First-principles data

Calculations on a Br atom (bonded to Hf; accepting an H bond from N; one of 4 alike) of intact adsorbed HfBr4 on fully NH-covered TiN(111), with NH on the N sites that continue the bulk lattice (coverage 1.08 per nm²) with PBEsol ΔSCF on r2SCAN+rVV10 geometries (remark: its lab check passed, but had no case like this; an idealized termination) yield a Br 3d5/2 binding energy (referenced to the Fermi level, calibrated to one measured line) of 68.27 eV.
With RPBE ΔSCF on r2SCAN+rVV10 geometries, we obtain for a Br atom (bonded to Ti) of intact adsorbed TiBr4 on Ir(111), with a quarter layer of O in fcc hollows (2×2) (coverage 0.98 per nm²) (remark: its lab check passed, but had no case like this; at best metastable, as a reacted form is lower; a bond of the surface opens) a Br 3d5/2 binding energy (referenced to the Fermi level, calibrated to one measured line) of 68.48 eV.